## GaNbTe4 (P2/m)
DFT-LDA results
density of states N(E) averaged over approximately E_F ± 0.4 eV: 0.528 states/eV per atom

## Pt7Ge2Si2 (P3m1)
vdW-DF2 results
density of states N(E) averaged over approximately E_F ± 0.4 eV: 0.260 states/eV per atom